Calculated properties

With PW6B95-D3(BJ)//ωB97X-D3(BJ), we obtain for the gas-phase protolysis TiH(CH3)Cp2 + H2 → TiH2Cp2 + CH4 (remark: the same calculation in ωB97M-V missed its lab check on transition metals' reaction enthalpies) a molar reaction enthalpy ΔrH at T = 298 K of -41.7 kJ mol⁻¹.